{"formula": "N1 W1", "sg": "Pm-3m, no. 221", "case": "diffusion of interstitial H, ignoring quantum-mechanical tunneling", "xc": "r2SCAN + harmonic transition-state theory", "remark": "not checked against measurements", "log10 of the diffusivity in m²/s (100 °C)": -30.0, "log10 of the diffusivity in m²/s (400 °C)": -19.0, "log10 of the diffusivity in m²/s (800 °C)": -13.9, "activation energy of diffusion (Arrhenius slope at 400 °C) [eV]": 1.83, "log10 of the diffusion prefactor D0 in m²/s (400 °C)": -5.3}
{"formula": "Al2 Cu1", "sg": "I4/mcm, no. 140", "case": "free-standing (101) nanofilm (thickness 0.75 nm), 12 atomic layers thick, Al surface and Cu subsurface layers on each side, 0.34 Å apart before relaxation", "xc": "RPBE on rescaled r2SCAN geometries", "remark": "this method missed its lab check on elements' work functions", "work function [eV]": 4.37}